DFT results

r2SCAN gives trigonal Mg6Pd2Pt [P-3m1, trigonal] a DOS at the Fermi level (SOC included) of 0.33 per eV per atom.